Simulation summary

formula  symmetry  method  calculated Eg [eV]
Mg1 S4 Ti2  C2/m, no. 12  HSE06  0.84
Ag3AuZn  C2/m  r2SCAN  0.00
Cr3 Mn3 Ni16 Si7  R3m, no. 160  r2SCAN  0.00
C14H16N2O5S  P-1, no. 2  HSE06  3.94